Computed values

With r²SCAN+U+rVV10, we obtain for KPbMnBr6 [P-31c] an E$_f$ of -1.15 eV atom⁻¹.
Calculations on Fe$_8$TaZrHf$_2$ [P3m1, No. 156] with r2SCAN yield an E$_f$ of -0.18 eV atom⁻¹.
Calculations on Y4MgRu2Ag [R-3m] with r2SCAN yield an E$_f$ of -0.27 eV atom⁻¹.
Calculations on Nb$_4$C$_2$AsS [P-6m2, No. 187] with r2SCAN yield an E$_f$ of -0.84 eV atom⁻¹.
With r²SCAN+rVV10, we obtain for In$_2$GeI$_8$ [C2/m, No. 12] an E$_f$ of -0.50 eV atom⁻¹.
With r2SCAN, we obtain for Fr2RbCuF6 [Fm-3m] an E$_f$ of -2.55 eV atom⁻¹.
With r2SCAN, we obtain for Ca5Ge2P [Pbam] an E$_f$ of -0.85 eV atom⁻¹.
With r²SCAN+rVV10, we obtain for C$_{13}$H$_{10}$ClNO$_3$S [P-1, No. 2] an E$_f$ of -0.19 eV atom⁻¹.
With r2SCAN, we obtain for AgAu6 [P4/mmm] an E$_f$ of 0.02 eV atom⁻¹.
Calculations on CaK$_8$Te$_6$ [I-42m, No. 121] with r²SCAN+rVV10 yield an E$_f$ of -1.25 eV atom⁻¹.
Calculations on ZrTlF$_5$ [P2$_1$/c, No. 14] with r2SCAN yield an E$_f$ of -3.49 eV atom⁻¹.
Calculations on MoNb$_2$Sr$_3$O$_9$ [P-3m1, No. 164] with r²SCAN+U yield an E$_f$ of -3.06 eV atom⁻¹.